We ran r2SCAN meta-GGA on Ca2Pt7AlAs3 (space group I-4m2) and found that its quadrupole coupling size (Al) is 1.04 MHz and its highest NQR line (Al) is 0.313 MHz.

We ran r2SCAN meta-GGA on BaSr2WN4 (space group Pmn21) and found that its quadrupole coupling size (Sr) is 28.7 MHz, its highest NQR line (Sr) is 4.77 MHz, its field gradient Vzz (W) is 14.6 ×10²¹ V/m² and its field gradient's asymmetry (W) is 0.33.

We ran r2SCAN meta-GGA on the Mg-Pd-Au-Zn compound MgPdAuZn (space group No. 47) and found that its quadrupole coupling size (Pd) is 42.6 MHz, its highest NQR line (Pd) is 11.3 MHz, its field gradient Vzz (Zn) is 0.68 ×10²¹ V/m², its field gradient's asymmetry (Zn) is 0.85, its quadrupole coupling size (Zn) is 1.99 MHz and its highest NQR line (Zn) is 0.540 MHz.

When Mg3Pd4Zn (space group I4/mmm) is calculated with r2SCAN meta-GGA, the quadrupole coupling size (Zn) is 3.02 MHz and the highest NQR line (Zn) is 0.905 MHz.

We ran r2SCAN meta-GGA on the molybdenum nickel germanide MoNi$_{9}$Ge$_{2}$ (space group No. 123) and found that its quadrupole coupling size (Ge) is 4.04 MHz and its highest NQR line (Ge) is 0.674 MHz.

We ran r2SCAN meta-GGA on Rb$_{3}$CaAs$_{2}$O$_{6}$ (space group No. 164) and found that its quadrupole coupling size (As) is 108 MHz, its highest NQR line (As) is 53.8 MHz, its field gradient Vzz (O) is 10.7 ×10²¹ V/m², its field gradient's asymmetry (O) is 0.19, its quadrupole coupling size (O) is 6.60 MHz and its highest NQR line (O) is 1.97 MHz.

We ran r2SCAN meta-GGA on the Y-Zn-In compound Y$_{4}$ZnIn (space group No. 123) and found that its quadrupole coupling size (In) is 145 MHz and its highest NQR line (In) is 24.2 MHz.

We ran r2SCAN meta-GGA on Ni2MnSe4 (space group C2/m) and found that its quadrupole coupling size (Mn) is 10.1 MHz and its highest NQR line (Mn) is 3.01 MHz.